Calculated properties

Calculations on Ti₂Bi [I4/mmm] with PET-MAD-S 1.6 (machine-learned potential) yield a lowest optical phonon at the zone centre (negative if imaginary) of 57.49 cm⁻¹.
Calculations on GeSi₁₀C [P3m1] (ε_biax = -1% in the (0001) plane) with SOGGA yield a lowest optical phonon at the zone centre (negative if imaginary) of 60.25 cm⁻¹.
Calculations on Ag₂SI₄ [I4/m] with DFT-PBEsol yield a lowest optical phonon at the zone centre (negative if imaginary) of 34.11 cm⁻¹, a mean electronic relative permittivity of 8.164 and a long-wavelength refractive index (mean over directions) of 2.857.
With DFT-HSE06, we obtain for NbW₃ [P4/mmm] a lowest optical phonon at the zone centre (negative if imaginary) of 132.4 cm⁻¹.
With EAM (force field), we obtain for Ta₃Cu₂ [I4/mmm] (under 4 GPa) a lowest optical phonon at the zone centre (negative if imaginary) of 89.22 cm⁻¹.
With vdW-DF3-opt2, we obtain for RbBaHgSb [F4̄3m] a lowest optical phonon at the zone centre (negative if imaginary) of 45.51 cm⁻¹.
Calculations on HfWMo₂S₈ [C2] with rVV10 yield a lowest optical phonon at the zone centre (negative if imaginary) of 96.93 cm⁻¹.
With r2SCAN+rVV10, we obtain for In₂SnCl₂Br₂ [C2/m] a lowest optical phonon at the zone centre (negative if imaginary) of -45.89 cm⁻¹.